Compound	Space group	Theory	Result
BaZn4O5	Cmc21	r2SCAN	formation energy -1.83 eV/atom
Ca2Mn2As2PH	Cmcm	r2SCAN	magnetic moment 0.00 μB/atom